First-principles data

Formula, Symmetry, System, Method, Remark, Result
ordered Si0.1Ge0.9, #119, -0.8% uniaxial strain along [110], PET-OMAD-S (machine-learned potential), -, frequency of the lowest Γ-point optical mode (negative values denote imaginary frequencies) 59.83 1/cm
F6ScZr, #225, -, SCAN, -, electronic DOS in a window of about ±0.2 eV centered on the Fermi energy 0.615 states/eV per atom
Ba3Sr3Te2Se4, C2, -, HSE06, -, theoretical energy band gap 2.63 eV
Au2SiTe4Zn, #121, -, PBEsol, -, bulk modulus 57 GPa
FrI4Rb3, #65, on the lattice of FrK3I4, HSE06+BSE, -, n_BSE(589 nm) 1.937
Sn2ZnZr, #123, at 1.5 GPa, PBEsol, -, electronic DOS in a window of about ±0.2 eV centered on the Fermi energy 0.548 states/eV per atom; mean Fermi speed 6.619 10⁵ m/s
Pt3Al, Pm-3m, -, HSE06, without LO-TO splitting, highest Γ-point phonon frequency 217 1/cm
ordered Mg0.5Hg0.5S, #166, +1% biaxial strain in the (0001) plane, r2SCAN, -, cell volume per atom 24.5 Å3/atom